Simulation summary

Task: estimate the PET-OMat-S (machine-learned potential) result for Co2AgPd (P2_1/m).
Answer: volume 13.9 Å³/atom

Q: What does r2SCAN give for PbTaNbV2O11 (R3m) (+2% (0001) biaxial strain)?
A: The hole mass (harmonic mean over directions) is 1.974 m_e, the energy relative to the unstrained cell is 7.285 meV/atom and the mean in-plane stress, positive in tension is 4.038 GPa.

Task: estimate the rigid-ion Morse (force field) result for Li14Mn2O9 (P-3) (+2% (0001) biaxial strain).
Answer: energy relative to the unstrained cell 3.368 meV/atom and mean in-plane stress, positive in tension 2.741 GPa

In experiments on unstrained TiO2 (brookite, Pbca), the band gap is 3.2 eV (approximate).
Task: estimate the r2SCAN result for brookite TiO2 (sheared by +2.25% between the [010] and [001] axes).
Answer: theoretical smallest direct gap 2.703 eV